- low-density amorphous InGaZnO<sub>4</sub> (5.53 g/cm³), O atom (bonded to 1 In, 1 Ga and 1 Zn; 2.76 Å from the defect) at an O vacancy holding two H (charge 0; as two H on metals; the missing O was bonded to 1 Ga and 2 Zn; nearest metals Zn at 1.7 Å, Ga at 2.2 Å, Zn at 2.6 Å, Zn at 3.3 Å and Ga at 3.7 Å): r2SCAN meta-GGA (remark: such values missed their lab check; a learned potential made the glass; includes a lasting rearrangement of the glass) quadrupole coupling C_Q of ¹⁷O 5.39 MHz, field-gradient asymmetry η 0.41
- amorphous In-Zn oxide (In:Zn = 1:3), O atom (bonded to 5 Zn; to 4 Zn without the defect; 3.79 Å from the defect) at an O vacancy holding one H (charge -1; as H on metal; the missing O was bonded to 1 In and 3 Zn; nearest metals Zn at 1.5 Å, Zn at 1.8 Å, In at 2.0 Å, Zn at 2.5 Å and Zn at 3.1 Å): LAK on r2SCAN geometries (remark: such values missed their lab check; a learned potential made the glass; it may ionize in a larger cell; metals trap two of the electrons, and in HSE06 such forms are almost never as stable as charge +1) quadrupole coupling C_Q of ¹⁷O 1.90 MHz
- a-InGaZnO (In:Ga:Zn = 2:2:1), O atom (bonded to 2 In and 1 Ga; 3.36 Å from the defect) at interstitial H (charge -1; as H on metal; nearest metals In at 2.0 Å, Ga at 2.1 Å, In at 2.2 Å, Ga at 2.6 Å and Ga at 3.0 Å): HSE06 on r2SCAN geometries (remark: such values missed their lab check; a learned potential made the glass; usually not the lowest form at this charge) quadrupole coupling C_Q of ¹⁷O 4.68 MHz
- non-crystalline Ga<sub>2</sub>O<sub>3</sub>, O atom (bonded to 3 Ga; 2.57 Å from the defect) at an O vacancy holding one H (charge +1; as H on metal; the missing O was bonded to 3 Ga; nearest metals Ga at 1.8 Å, Ga at 1.9 Å, Ga at 2.4 Å, Ga at 3.3 Å and Ga at 3.6 Å): LAK on r2SCAN geometries (remark: such values missed their lab check; a learned potential made the glass) quadrupole coupling C_Q of ¹⁷O 4.12 MHz
- a-In-Ga-O (cation ratio In:Ga = 1:5), O atom (bonded to 3 Ga; 2.84 Å from the defect) at an O vacancy holding one H (charge +1; as H on metal; the missing O was bonded to 1 In and 2 Ga; nearest metals Ga at 1.8 Å, In at 2.2 Å, Ga at 2.3 Å, Ga at 3.4 Å and Ga at 3.7 Å): LAK on r2SCAN geometries (remark: such values missed their lab check; a learned potential made the glass) quadrupole coupling C_Q of ¹⁷O 5.58 MHz
- a-In-Zn-O (cation ratio In:Zn = 1:1), O atom (bonded to 4 In at 2.09 to 2.45 Å), quenched, defect-free, sample ID 3: HSE06 on r2SCAN geometries (remark: such values missed their lab check; a learned potential made the glass) quadrupole coupling C_Q of ¹⁷O -2.26 MHz
- a-In-Ga-O (cation ratio In:Ga = 1:1), O atom (bonded to 2 In and 1 Ga; 2.65 Å from the defect) at an O vacancy holding one H (charge -1; as H on metal; the missing O was bonded to 3 In and 1 Ga; nearest metals In at 2.0 Å, Ga at 2.1 Å, In at 2.2 Å, In at 2.4 Å and Ga at 3.2 Å): LAK on r2SCAN geometries (remark: such values missed their lab check; a learned potential made the glass; it may ionize in a larger cell; metals trap two of the electrons, and in HSE06 such forms are almost never as stable as charge +1) quadrupole coupling C_Q of ¹⁷O 4.32 MHz
- a-InGaZnO (In:Ga:Zn = 5:1:6), O atom (of a hydroxyl; neighbours Zn at 1.96 Å (which has 4 O), Zn at 2.03 Å (5 O), In at 2.25 Å (5 O); H at 1.040 Å; 1.04 Å from the defect) at an O vacancy holding two H (charge +2; as one H on metal and a hydroxyl; the missing O was bonded to 1 In and 3 Zn; nearest metals Zn at 1.8 Å, In at 2.0 Å, Zn at 2.4 Å, Zn at 2.4 Å and In at 3.6 Å): HSE06 on r2SCAN geometries (remark: such values missed their lab check; a learned potential made the glass; includes a lasting rearrangement of the glass) quadrupole coupling C_Q of ¹⁷O -2.72 MHz, field-gradient asymmetry η 0.83
- a-In-Zn-O (cation ratio In:Zn = 5:1), O atom (bonded to 4 In; 3.93 Å from the defect) at interstitial H (charge -1; as H on metal; nearest metals In at 1.9 Å, In at 2.0 Å, In at 2.7 Å, In at 2.9 Å and In at 3.4 Å): r2SCAN meta-GGA (remark: such values missed their lab check; a learned potential made the glass; usually not the lowest form at this charge; includes a lasting rearrangement of the glass) quadrupole coupling C_Q of ¹⁷O -3.34 MHz, field-gradient asymmetry η 0.36
- a-Ga-Zn-O (cation ratio Ga:Zn = 1:5), O atom (bonded to 4 Zn; 3.45 Å from the defect) at an O vacancy (charge +2; the missing O was bonded to 4 Zn; nearest metals Zn at 2.3 Å, Zn at 2.7 Å, Zn at 2.8 Å, Zn at 3.4 Å and Zn at 3.7 Å): r2SCAN meta-GGA (remark: such values missed their lab check; a learned potential made the glass; the sign means little, as η is near 1) quadrupole coupling C_Q of ¹⁷O -2.01 MHz, field-gradient asymmetry η 0.93
- amorphous In-Ga-Zn oxide (In:Ga:Zn = 1:1:4), O atom (bonded to 2 Ga and 2 Zn; to 2 Ga and 1 Zn without the defect; 2.80 Å from the defect) at an O vacancy holding one H (charge -1; as H on metal; the missing O was bonded to 1 In, 1 Ga and 2 Zn; nearest metals Zn at 1.6 Å, In at 1.6 Å, Zn at 2.1 Å, Zn at 2.4 Å and Ga at 2.9 Å): LAK on r2SCAN geometries (remark: such values missed their lab check; a learned potential made the glass; it may ionize in a larger cell; metals trap two of the electrons, and in HSE06 such forms are almost never as stable as charge +1) quadrupole coupling C_Q of ¹⁷O 3.20 MHz
- a-InGaZnO (In:Ga:Zn = 1:1:2), O atom (bonded to 2 In and 2 Zn at 1.86 to 2.17 Å), quenched, defect-free, sample ID 4: LAK on r2SCAN geometries (remark: such values missed their lab check; a learned potential made the glass) quadrupole coupling C_Q of ¹⁷O 1.79 MHz
- a-InGaZnO (In:Ga:Zn = 1:4:1), O atom (bonded to 1 In and 3 Ga; to 1 In and 2 Ga without the defect; 3.31 Å from the defect) at interstitial H (charge -1; as H on metal; nearest metals Ga at 1.6 Å, Ga at 2.9 Å, Ga at 3.1 Å, In at 3.2 Å and In at 3.2 Å): HSE06 on r2SCAN geometries (remark: such values missed their lab check; a learned potential made the glass; usually not the lowest form at this charge; includes a lasting rearrangement of the glass) quadrupole coupling C_Q of ¹⁷O 2.88 MHz
- amorphous In-Ga-Zn oxide (In:Ga:Zn = 3:1:1), O atom (bonded to 3 In and 1 Ga at 1.90 to 2.36 Å), defect-free, quenched sample 4: r2SCAN with semicore states (remark: such values missed their lab check; a learned potential made the glass) quadrupole coupling C_Q of ¹⁷O -2.10 MHz
- a-InGaZnO (In:Ga:Zn = 3:1:2), O atom (bonded to 2 In and 2 Zn; 2.58 Å from the defect) at an O vacancy holding one H (charge +1; as H on metal; the missing O was bonded to 3 In and 1 Ga; nearest metals In at 2.0 Å, In at 2.2 Å, In at 2.3 Å, Ga at 2.8 Å and Zn at 3.2 Å): HSE06 on r2SCAN geometries (remark: such values missed their lab check; a learned potential made the glass) quadrupole coupling C_Q of ¹⁷O -1.67 MHz
- amorphous Ga-Zn oxide (Ga:Zn = 2:1), O atom (bonded to 3 Ga; 3.56 Å from the defect) at interstitial H (charge -1; as a hydroxyl; nearest metals Ga at 2.4 Å, Ga at 2.4 Å, Ga at 2.5 Å, Ga at 2.5 Å and Ga at 2.6 Å): r2SCAN meta-GGA (remark: such values missed their lab check; a learned potential made the glass; metals trap two of the electrons, and in HSE06 such forms are almost never as stable as charge +1; the sign means little, as η is near 1) quadrupole coupling C_Q of ¹⁷O 4.85 MHz, field-gradient asymmetry η 0.92
- a-InGaZnO (In:Ga:Zn = 2:3:1), O atom (bonded to 2 In and 1 Ga; to 3 In and 1 Ga without the defect; 2.13 Å from the defect) at an O vacancy (charge 0; the missing O was bonded to 1 In and 2 Ga; nearest metals In at 1.4 Å, Ga at 2.0 Å, Ga at 2.5 Å, Zn at 3.5 Å and Ga at 3.5 Å): r2SCAN meta-GGA (remark: such values missed their lab check; a learned potential made the glass; the sign means little, as η is near 1) quadrupole coupling C_Q of ¹⁷O -4.21 MHz, field-gradient asymmetry η 0.96
- a-InGaZnO (In:Ga:Zn = 2:1:1), O atom (bonded to 1 In, 1 Ga and 1 Zn; 2.46 Å from the defect) at interstitial H (charge -1; as H on metal; nearest metals Zn at 1.5 Å, Ga at 2.1 Å, In at 2.6 Å, In at 3.2 Å and Ga at 3.5 Å): HSE06 on r2SCAN geometries (remark: such values missed their lab check; a learned potential made the glass; usually not the lowest form at this charge) quadrupole coupling C_Q of ¹⁷O 4.03 MHz
- amorphous In-Ga-Zn oxide (In:Ga:Zn = 1:2:1), O atom (of a hydroxyl; neighbours Ga at 1.85 Å (which has 4 O), In at 2.11 Å (6 O); H at 1.003 Å; 1.0 Å from the defect) at interstitial H (charge +1; as a hydroxyl; nearest metals Ga at 2.5 Å, Ga at 2.5 Å, In at 2.6 Å, Ga at 2.9 Å and Ga at 3.3 Å): r2SCAN meta-GGA (remark: such values missed their lab check; a learned potential made the glass) quadrupole coupling C_Q of ¹⁷O 5.47 MHz, field-gradient asymmetry η 0.70
- a-In-Ga-O (cation ratio In:Ga = 2:1), O atom (bonded to 1 In and 2 Ga; 3.72 Å from the defect) at interstitial H (charge +1; as a hydroxyl; nearest metals Ga at 2.3 Å, Ga at 2.5 Å, In at 2.7 Å, In at 3.1 Å and In at 3.3 Å): LAK on r2SCAN geometries (remark: such values missed their lab check; a learned potential made the glass; includes a lasting rearrangement of the glass) quadrupole coupling C_Q of ¹⁷O 5.56 MHz
- amorphous In-Ga oxide (In:Ga = 1:2), O atom (bonded to 1 In and 2 Ga at 1.81 to 2.21 Å), defect-free, quenched sample 2: LAK on r2SCAN geometries (remark: such values missed their lab check; a learned potential made the glass; the sign means little, as η is near 1) quadrupole coupling C_Q of ¹⁷O -4.37 MHz
- a-In-Ga-O (cation ratio In:Ga = 3:1), O atom (bonded to 4 In; 2.77 Å from the defect) at interstitial H (charge -1; as a hydroxyl; nearest metals In at 2.5 Å, In at 2.5 Å, In at 2.8 Å, In at 3.0 Å and In at 3.1 Å): r2SCAN meta-GGA (remark: such values missed their lab check; a learned potential made the glass; it may ionize in a larger cell; metals trap two of the electrons, and in HSE06 such forms are almost never as stable as charge +1; includes a lasting rearrangement of the glass) quadrupole coupling C_Q of ¹⁷O -2.29 MHz, field-gradient asymmetry η 0.82
- amorphous In-Ga-Zn oxide (In:Ga:Zn = 1:3:6), O atom (bonded to 3 Ga and 1 Zn at 1.91 to 2.34 Å), defect-free, quenched sample 1: HSE06 on r2SCAN geometries (remark: such values missed their lab check; a learned potential made the glass) quadrupole coupling C_Q of ¹⁷O -2.54 MHz
- a-InGaZnO (In:Ga:Zn = 2:1:3), O atom (bonded to 1 In, 1 Ga and 2 Zn; 2.98 Å from the defect) at interstitial H (charge +1; as a hydroxyl; nearest metals Zn at 2.4 Å, Zn at 2.4 Å, In at 2.7 Å, In at 2.8 Å and In at 2.8 Å): LAK on r2SCAN geometries (remark: such values missed their lab check; a learned potential made the glass; the sign means little, as η is near 1) quadrupole coupling C_Q of ¹⁷O -2.06 MHz
- a-InGaZnO (In:Ga:Zn = 1:3:2), O atom (bonded to 1 In and 2 Ga; 3.49 Å from the defect) at an O vacancy (charge +2; the missing O was bonded to 1 In and 2 Ga; nearest metals Ga at 2.2 Å, In at 2.6 Å, Ga at 3.0 Å, Zn at 3.4 Å and In at 3.5 Å): r2SCAN meta-GGA (remark: such values missed their lab check; a learned potential made the glass; includes a lasting rearrangement of the glass) quadrupole coupling C_Q of ¹⁷O 5.58 MHz, field-gradient asymmetry η 0.59
- a-InGaZnO (In:Ga:Zn = 4:2:3), O atom (bonded to 3 In at 1.97 to 2.16 Å), quenched, defect-free, sample ID 5: r2SCAN meta-GGA (remark: such values missed their lab check; a learned potential made the glass) quadrupole coupling C_Q of ¹⁷O -4.06 MHz, field-gradient asymmetry η 0.86
- amorphous In-Zn oxide (In:Zn = 2:1), O atom (bonded to 4 In; 3.08 Å from the defect) at an O vacancy holding two H (charge 0; as two H on metals; the missing O was bonded to 4 In; nearest metals In at 2.1 Å, In at 2.2 Å, In at 2.7 Å, In at 3.0 Å and In at 3.5 Å): HSE06 on r2SCAN geometries (remark: such values missed their lab check; a learned potential made the glass; the structure isn't a minimum in HSE06) quadrupole coupling C_Q of ¹⁷O -2.28 MHz
- a-InGaZnO (In:Ga:Zn = 2:1:2), O atom (bonded to 1 In and 2 Ga; 2.79 Å from the defect) at interstitial H (charge -1; as a hydroxyl; nearest metals Zn at 2.5 Å, In at 2.6 Å, Ga at 2.6 Å, Zn at 2.6 Å and Zn at 2.7 Å): r2SCAN meta-GGA (remark: such values missed their lab check; a learned potential made the glass; it may ionize in a larger cell; metals trap two of the electrons, and in HSE06 such forms are almost never as stable as charge +1) quadrupole coupling C_Q of ¹⁷O 5.42 MHz, field-gradient asymmetry η 0.14
- a-InGaZnO (In:Ga:Zn = 4:1:1), O atom (bonded to 3 In and 1 Ga; 2.25 Å from the defect) at interstitial H (charge -1; as H on metal; nearest metals In at 1.7 Å, In at 2.1 Å, In at 3.1 Å, Ga at 3.2 Å and Ga at 3.4 Å): HSE06 on r2SCAN geometries (remark: such values missed their lab check; a learned potential made the glass; usually not the lowest form at this charge) quadrupole coupling C_Q of ¹⁷O 1.96 MHz
- a-In-Zn-O (cation ratio In:Zn = 1:5), O atom (bonded to 4 Zn; 2.22 Å from the defect) at an O vacancy holding one H (charge +1; as H on metal; the missing O was bonded to 4 Zn; nearest metals Zn at 1.9 Å, Zn at 2.0 Å, Zn at 2.0 Å, Zn at 2.8 Å and Zn at 3.1 Å): LAK on r2SCAN geometries (remark: such values missed their lab check; a learned potential made the glass) quadrupole coupling C_Q of ¹⁷O -2.07 MHz